1. gaseous MgCp(OtBu), name: (tert-butoxo)(cyclopentadienyl)magnesium: G0W0@ωB97X-D3(BJ)//ωB97X-D3(BJ) ionisation energy of occupied level 1, counted from the highest, degenerate levels grouped 9.0 eV
2. manganese adatom on silver (110): transition-state theory on PBEsol with r2SCAN+rVV10's prefactor (remark: the same calculation in r2SCAN+rVV10 missed its lab check on barriers) hopping rate per path in the second easiest direction at 25 °C 2.7e-07 s⁻¹, hopping rate per path in the second easiest direction at 100 °C 0.0018 s⁻¹, hopping rate per path in the second easiest direction at 250 °C 41 s⁻¹, hopping rate per path in the second easiest direction at 400 °C 11000 s⁻¹
3. AlN(0001) with 3/4 ML F, relative to top-layer Al, etch step *AlF2 + *N + HF(g) + HF(g) → *AlF2-F + *N-H + HF(g), where F is shared with Al (HF splitting its H-F bond over AlF2 and N, with a second HF as the proton's relay), 1.00 nm² slab model: HSE06-D3(BJ)//r2SCAN+rVV10 (remark: not checked against measurements; other bonds change too; the polar slab has an unscreened field) E_rxn (non-interacting products minus non-interacting reactants) -1.32 eV
4. a single V adatom on bare θ-TaN(0001), ending in Ta: rev-vdW-DF2 (remark: the same calculation in r2SCAN+rVV10 missed its lab check on barriers) lowest hopping diffusion barrier 0.125 eV